DFT results

crystal & case & theory & d_min(Ru–Te), q = +2 [Å] & Ru displacement from the ideal lattice site, charge state +2 [Å] & d_min(Ru–Te), q = +1 [Å] & Ru displacement from the ideal lattice site, charge state +1 [Å] & d_min(Ru–Te), q = 0 [Å] & Ru displacement from the ideal lattice site, charge state 0 [Å] \\
\hline
sphalerite zinc telluride & Ru(Zn) & DD-RSH-CAM & 2.52 & 0.11 & 2.56 & 0.08 & 2.57 & 0.01 \\